Computed values

## orthorhombic GeH₄N₂ (space group Pbcn)
r²SCAN+rVV10 results
calculated density: 2.63 g/cm3
decomposition energy ΔEd (compound minus competing phases): 69 meV atom⁻¹
cohesive energy: 3.53 eV atom⁻¹

## orthorhombic B₂HfZr (space group Amm2)
DFT-r2SCAN results
decomposition energy ΔEd (compound minus competing phases): 61 meV atom⁻¹

## orthorhombic CdK₂Sn₄ (space group Imm2)
r²SCAN+rVV10 results
formation energy from the elements: -0.18 eV atom⁻¹

## K2NaBF6 (space group Fm-3m)
DFT-HSE06 results
formation energy from the elements: -2.71 eV atom⁻¹

## orthorhombic BFHfO₃ (space group Pmma)
DFT-HSE06 results
calculated bandgap energy: 5.86 eV

## rhombohedral CFK₃O₃ (space group R3̄c)
DFT-r2SCAN results
static dielectric constant: 6.2

## orthorhombic HfO₃Rb₂ (space group Cmcm)
DFT-HSE06 results
calculated bandgap energy: 5.05 eV

## BaTaO3F (space group Cmc21)
DFT-r2SCAN results
formation energy from the elements: -3.48 eV atom⁻¹

## CsInSi2S6 (space group I4/mcm)
r²SCAN+rVV10 results
K0: 15 GPa

## rhombohedral CdCs₂K₂P₂ (space group R3̄m)
r²SCAN+rVV10 results
mean atomic volume: 40.0 Å^3/atom

## orthorhombic H₅Li₃Pd₂ (space group Immm)
DFT-r2SCAN results
formation energy from the elements: -0.39 eV atom⁻¹

## hexagonal AgC₂O₆Rh (space group P6₃/m)
r²SCAN+D4 results
calculated bandgap energy: 2.03 eV

## orthorhombic HLiPd (space group Pmmm)
DFT-r2SCAN results
mean atomic volume: 9.9 Å^3/atom

## triclinic BaP₈ (space group P1̄)
strained cells' levels (r²SCAN, without spin-orbit coupling) results
DP constant for holes: 0.8 eV

## V4WO13 (space group Pm)
DFT-r2SCAN results
remark: without LO-TO splitting
top zone-centre optical mode: 1036 cm-1

## cubic CuRu₂Sb (space group Fm3̄m)
r²SCAN+rVV10 results
formation energy from the elements: 0.05 eV atom⁻¹